{"compound": "V₂Pt₅NiSi₈", "space_group": "Pm, No. 6", "method": "DFT (r2SCAN)", "mean separation ⟨d⟩ between vanadium and its 10 closest neighbors [Å]": 2.628}